Simulation summary

r2SCAN meta-GGA run on Hg5OS4 (I-4m2) finished: magnetic moment = 0.00 μB/atom